Q: What does r2SCAN-D4//ωB97X-D3(BJ) give for the gas-phase dissociative electron attachment e⁻ + AuMe(PMe3) → AuMe⁻ + PMe3 (remark: not checked against measurements)?
A: The 0 K thermochemical limit for the reaction is 1.42 eV.

Task: estimate the B2GP-PLYP-D3(BJ)//ωB97X-D3(BJ) result for the gas-phase dissociative electron attachment e⁻ + EtSH → CH3CH2S + H⁻ (parent molecule: ethanethiol) (remark: not checked against measurements).
Answer: 0 K thermochemical limit for the reaction 3.06 eV